Calculated properties

According to r2SCAN, Nd3UO6Cl3 (P63/m) has a highest polar longitudinal frequency of 601 cm-1.
According to r2SCAN, BaZn2Si2O7 (Cmcm) has a highest polar longitudinal frequency of 1064 cm-1.
At the r²SCAN+U and HSE06 level, Mg3Co2O7 (Cmc21) shows a highest polar longitudinal frequency of 725 cm-1.
According to r²SCAN and r²SCAN+rVV10, ordered In$_{0.25}$Ga$_{0.75}$As (P$\bar{4}$3m) has a highest polar longitudinal frequency of 276 cm-1.
According to r2SCAN, Zn2TaN3 (Cmc21) has a highest polar longitudinal frequency of 847 cm-1.
According to r²SCAN+U+rVV10 and HSE06, Co(SO4)2 (C2/m) has a highest polar longitudinal frequency of 1344 cm-1.
Measurements on SrO (Fm-3m) find a zone-centre LO phonon of 487 cm⁻¹ (cubic). According to r2SCAN, rock salt strontia (Fm$\bar{3}$m) has a highest polar longitudinal frequency of 470 cm-1.
According to r²SCAN and r²SCAN+rVV10, Ba$_2$LuInSe$_5$ (Cmc2$_1$) has a highest polar longitudinal frequency of 252 cm-1.